First-principles data

Calculations on Ir on Si's site in diamond cubic Si (Fd-3m) (net spin 1 μB at charge 0 and 0 μB at charge -1) with DFT-r2SCAN (remark: one charge would lose its carrier to a band; such values missed their lab check) yield an emission width at 0 K (hole capture at charge -1) of 0.10 eV.

With DD-r²SCAN, we obtain for the point defect $\mathrm{Sb_{La}}$ in hexagonal lanthanum oxide (total magnetic moment 0 μB for q = +2 and 1 μB for q = +1, metastable configuration at q = +2) (remark: one charge is never the lowest (negative U); such values missed their lab check) an emission width at 0 K (electron capture at charge +2) of 0.57 eV.

Calculations on the complex formed by Si-site As and Si-site vanadium in 4H-silicon carbide (hk configuration on Si sites, total magnetic moment 0 μ_B for q = +2 and 1 μ_B for q = +1) with HISS (remark: the pair isn't bound at some charges; such values missed their lab check) yield an emission width at 0 K (electron capture at charge +2) of 0.43 eV.

Calculations on the point defect $\mathrm{C_{O}}$ in cassiterite (tin dioxide) (total magnetic moment 1 μB for q = +5 and 0 μB for q = +4, metastable configuration at q = +5) with DFT-HSE06 (remark: it has rearranged away from the named sites; one charge is never the lowest (negative U); the same atoms are lower as another defect; a lower electronic state was found; an unsure charge correction; such values missed their lab check) yield an emission width at 0 K (electron capture at charge +5) of 0.38 eV.